Calculated properties

1. amorphous silicon oxycarbide with 9% C and no H (modelled as Si42C10O64), reaction Si-O + HBr → Si-Br + H-O of one molecule with one Si-O bond, at one 1.66 Å bond picked as typical, with the attacked Si bonded to 3 O and 1 C, and the leaving O to 2 Si at an angle of 129° to the bond, at the transition state: r2SCAN+rVV10 (remark: the glass is a bond-switching model; the attacked bond doesn't fully break) separation between the Si under attack and the departing O 1.88 Å, Si–Br distance (attacked atom to the molecule's Br) 2.64 Å, distance of the transferred hydrogen atom from the molecule's bromine atom 1.96 Å, leaving O–transferred H separation 1.01 Å